Simulation summary

With B3LYP, we obtain for CdCsP [P6$_{3}$/mmc] a computed smallest direct gap of 1.227 eV.
Calculations on SnGe$_{2}$SeTe$_{2}$ [P3m1] with r2SCAN50 (remark: doubtful: the k-mesh, or the interpolation on it, may be too coarse) yield a computed smallest direct gap of 1.803 eV.